Computed values

Q: What does r2SCAN+rVV10 give for Ga2NP [No. 156] (+3% (0001) biaxial strain) (remark: doubtful: it includes the strain energy of another functional's geometry)?
A: The strain-induced change in total energy is 38.97 meV per atom.

Q: What does DFT (r2SCAN) give for TiWTaC3 [No. 12] (remark: doubtful: it includes the strain energy of another functional's geometry)?
A: The formation energy from the elements is -0.58 eV/atom.

Task: estimate the DFT-PBE result for MgZnSi2N4 [No. 7].
Answer: average volume per atom 10.7 Å³/atom

Q: What does PET-OMat-S (machine-learned potential) give for Ba2TiSnO6 [No. 225] (+0.8% (001) biaxial strain)?
A: The strain-induced change in total energy is 1.450 meV per atom and the direction-averaged in-plane stress σip (positive for tension) is 2.091 GPa.

Q: What does MACE-MPA-0 (machine-learned potential) give for YLu3Ni4Sb4 [No. 215] (at 9 GPa)?
A: The minimum optical phonon frequency ω_min at the Γ point (imaginary modes negative) is 89.19 1/cm.

Q: What does DFT-PBEsol give for BaIn2Si2 [No. 99]?
A: The minimum optical phonon frequency ω_min at the Γ point (imaginary modes negative) is 53.05 1/cm.

Q: What does PET-MAD-S 1.6 (machine-learned potential) give for SrPSe3 [No. 14] (+0.75% (001) biaxial strain)?
A: The strain-induced change in total energy is 0.417 meV per atom and the direction-averaged in-plane stress σip (positive for tension) is 0.309 GPa.

Task: estimate the DFT-PBEsol result for Au2In [P63/mmc].
Answer: formation energy from the elements -0.11 eV/atom

When unstrained Mg2SiO4 (forsterite, Pnma) is measured, the band gap is 8.8 eV (298 K, approximate value).
Q: What does r2SCAN+D4 give for Mg2SiO4 [Fd-3m] (+3.6% shear strain between [001] and [110])?
A: The calculated bandgap energy is 5.89 eV.

Q: What does DFT-PBEsol give for ScAlN2 [No. 156] (at 5 GPa)?
A: The volumetric strain is -3.115 %.

Task: estimate the DFT-PBE result for TaNbCN [P3m1] (+1% uniaxial strain along [1-100], other dimensions held).
Answer: DOS within ~0.2 eV of EF 0.529 states/eV per atom, average electron speed at the Fermi level 3.622 10⁵ m/s, strain-induced change in total energy 1.763 meV per atom and uniaxial stress (+ tensile, − compressive) 5.222 GPa

Task: estimate the PET-OMAD-S (machine-learned potential) result for MgCdZn2O4 [No. 6] (uniaxially strained by +3.6% along [010]).
Answer: strain-induced change in total energy 4.552 meV per atom and uniaxial stress (+ tensile, − compressive) 3.175 GPa